First-principles data

* orthorhombic Ta3VNi2 in Fmm2: HSE ΔEf -0.1 eV/atom
* trigonal MgHg7S4Se4 in P3m1: vdW-DF-cx (remark: doubtful: it includes the strain energy of another functional's geometry) ΔEf -0.4 eV/atom
* orthorhombic Ca4RhAl3 in Pmm2: GGA-PBEsol ΔEf -0.3 eV/atom
* ZrHfN2 in P3m1: GGA-PBEsol ΔEf -2.0 eV/atom
* monoclinic Ag2CaI4 in C2/m: DFT-LDA (remark: doubtful: it includes the strain energy of another functional's geometry) ΔEf -1.0 eV/atom
* trigonal CaZn7O8 in P3m1: r²SCAN+rVV10 (remark: doubtful: it includes the strain energy of another functional's geometry) ΔEf -1.8 eV/atom
* PuI3, two-dimensional (2D) nanosheet: PET-OMat-S (machine-learned potential) ΔEf -1.3 eV/atom
* tetragonal CsKMnCl4Br2 in I-4m2: PET-OMat-S (machine-learned potential) ΔEf -1.5 eV/atom
* trigonal W2MoS4Te2 in P3m1: rev-vdW-DF2 ΔEf -0.6 eV/atom
* triclinic ordered MgS0.5Te0.5 in P1: MS0 ΔEf -1.2 eV/atom
* rhombohedral Sr3CoPtO6 in R-3c: r²SCAN (remark: doubtful: it includes the strain energy of another functional's geometry) ΔEf -2.1 eV/atom
* orthorhombic Zr3Bi2Sb in Cmcm: MACE-MPA-0 (machine-learned potential) ΔEf -0.5 eV/atom
* tetragonal Rh3Ni3Cu2Al8 in P4/mmm: PET-OMat-S (machine-learned potential) ΔEf -0.7 eV/atom
* Hf2Zr2S5Se3 in Pm: rev-vdW-DF2 ΔEf -1.6 eV/atom
* monoclinic Ti2CoSb in P2_1/m: r²SCAN ΔEf -0.4 eV/atom
* hexagonal NiWP2 in P6_3/mmc: RPA@r²SCAN ΔEf -0.4 eV/atom
* Cd2SnGeAs2Sb2 in P1: OFR2 (remark: doubtful: it includes the strain energy of another functional's geometry) ΔEf -0.1 eV/atom
* tetragonal LaRu2SiP in I4mm: r²SCAN ΔEf -1.1 eV/atom
* tetragonal BaTa4O6 in P4/mmm: DFT-LDA (remark: doubtful: it includes the strain energy of another functional's geometry) ΔEf -2.8 eV/atom
* NaCl-type LaBi: DFT-LDA ΔEf -1.1 eV/atom [experiment: formation enthalpy = -53 kcal/mol (NaCl type)]
* tetragonal Ta8Ru3Zn in P4/mmm: r²SCAN ΔEf -0.2 eV/atom
* rhombohedral CsNa2Bi in R-3m: DFT-LDA (remark: doubtful: it includes the strain energy of another functional's geometry) ΔEf -0.4 eV/atom
* tetragonal Ta8W in I4/mmm: RPA@r²SCAN ΔEf 0.0 eV/atom
* MnIrCoGe in F-43m: r²SCAN-L ΔEf -0.3 eV/atom
* monoclinic La2Mn2Al2C in C2/m: GGA-PBEsol ΔEf -0.2 eV/atom
* orthorhombic Sc5TiZn6 in Immm: r²SCAN ΔEf -0.4 eV/atom
* Ru6Ga5Sn in Cmmm: PET-OMat-S (machine-learned potential) ΔEf -0.2 eV/atom
* rhombohedral InGa4P3Bi2 in R3m: GGA-PBEsol ΔEf -0.1 eV/atom
* orthorhombic SrCu3O4 in Cmmm: GGA-PBEsol ΔEf -1.2 eV/atom
* tetragonal HfTiGe in P4/nmm: r²SCAN ΔEf -0.7 eV/atom
* monoclinic ordered NbAl0.5Ga0.5 in P2/c: MACE-MPA-0 (machine-learned potential) ΔEf -0.3 eV/atom
* rhombohedral HgAl4P4Te in R3m: MACE-MPA-0 (machine-learned potential) ΔEf -0.5 eV/atom